First-principles data

Ge2N4Si (Pm, No. 6), C at the N position (CN) (site 4 of 8), 1 out of 16 by DFT (PBEsol) => lattice parameter a 7.948 angstrom, cell length b 3.044 angstrom, lattice constant c 7.945 angstrom, average bond length at the dopant site (3 nearest neighbors) 1.847 angstrom, volume change per atom 1.312 %
Cd2Mn3Te5 (Cm, No. 8), Bi at the Mn position (BiMn) (site 3 of 3), 1 out of 9 by r2SCAN+rVV10 (remark: not the ground state) => total spin moment per cell 39 μ_B, largest atomic spin magnetic moment 4.447 μ_B
rock-salt ZrN (Fm-3m), (001) surface, 9.1 Å film by DFT (PBE) => WF 2.1 eV; vs experiment: ZrN (Fm-3m): work function 3.9 eV
O4TaW (Cmmm, No. 65), N at the O position (NO) (next to 1 Ta and 2 W), N doping level: 6.25% by DFT (LDA) (remark: doubtful: the cells may differ in a second way, such as a distortion that only some of them made, so their differences needn't come from the stated change) => lattice parameter a 6.878 angstrom, cell length b 6.950 angstrom, lattice constant c 2.827 angstrom, average bond length at the dopant site (3 nearest neighbors) 1.948 angstrom, volume change per atom 0.828 %
mercury(II) selenide (HgSe) (P3_221, No. 154), (10-10) surface plane, slab thickness = 4.9 Å by DFT (PBE) => EA 4.4 eV
HfTiSi4 (F222), neutral Ti-on-Hf antisite, 36-atom cell by DFT (PBE) => density of states within about 0.4 eV of the Fermi energy 0.340 states/eV per atom
Bi4S6Sb4SeTe5 (Pm, No. 6) by PBE+D3(BJ) => formation energy per atom -0.2 eV/atom
Hg2ZnS2Se (P3m1), (11-20) surface, 8.3 Å film by HSEsol => calculated minimum vertical band gap 1.726 eV
O4SiSn (Cmmm, No. 65), (010) surface plane, slab thickness = 9.7 Å by PBE+D3(BJ) => valence band maximum below the vacuum level 6.9 eV
Ga6N2As3Sb (Cm) by PET-MAD-S 1.6 (machine-learned potential) => mean atomic volume 19 A^3/atom
lithium fluoride (LiF), neutral F self-interstitial (F_{i}), supercell of 32 atoms by DFT (r2SCAN) => largest displacement of a host atom 0.873 angstrom
Zn5SeTe4 (R3m), (11-20) surface, 6.4 Å film by r2SCAN+D3(BJ) (remark: doubtful: it includes the strain energy of another functional's geometry) => surface energy γ 0.5 J/m²